Q: What does transition-state theory on optB88-vdW//r2SCAN+rVV10 give for the reaction MoOCl3* + H2 → MoHCl3(OH)* on amorphous SiO2 with 4.1 OH per square nanometre, following O-H* + MoOCl4 → O-MoOCl3* + HCl (1.45 nm² supercell, gas pressure 10 Pa) (remark: not checked against measurements; one patch of a glass that a learned potential made; the slab has a lower form; with estimated vibrations)?
A: The lg(k/s⁻¹) for the reaction starting from the adsorbed state, 250 °C is -11.9.